First-principles data

LDA run on Cu2Ag2SnSb (space group P4mm) finished: DOS within ~0.2 eV of EF = 0.290 states/eV per atom
PET-OMAD-S (machine-learned potential) run on GaAl4As2N3 (space group C2) finished: K0 = 125 GPa
PET-MAD-S 1.6 (machine-learned potential) run on CdZn2S2Se (space group C222), +1.5% biaxial strain in the (001) plane finished: lowest Γ-point phonon frequency excluding acoustic modes (imaginary reported as negative) = 37.36 cm⁻¹
r²SCAN0+SOC run on K2CaSn2S4 (space group C2/m) finished: theoretical energy band gap = 2.3 eV
HISS run on L12 NbRh3, -1% (111) biaxial strain (remark: without LO-TO splitting) finished: top zone-centre optical mode = 265 cm⁻¹
AFQMC run on TlBiSe2 (space group R3m) finished: cohesive energy Ec = 3.022 eV per atom
r²SCANh run on RbK2Cl3 (space group P-3m1) finished: theoretical energy band gap = 6.3 eV
SG4 run on Zr8CuAgGa2 (space group P422) finished: DOS within ~0.4 eV of EF = 1.102 states/eV per atom, alloy formation enthalpy from the I422 parent compounds Zr4CuGa and Zr4AgGa = -0.072 meV atom⁻¹
PBEsol run on ScRhCuMg (space group F-43m) (remark: doubtful: two programs disagree under PBEsol) finished: dimensionless electron–phonon coupling λel-ph = 0.438
PET-MAD-S 1.6 (machine-learned potential) run on NaLiTe (space group F-43m) (remark: without LO-TO splitting) finished: top zone-centre optical mode = 215 cm⁻¹
HSEsol run on rhombohedral KNbO3 (space group R3m), +1.5% [1-100] uniaxial strain finished: theoretical Eg^dir = 4.318 eV
HSE06 run on AgBTe2 (space group C2/m) finished: lowest Γ-point phonon frequency excluding acoustic modes (imaginary reported as negative) = 45.37 cm⁻¹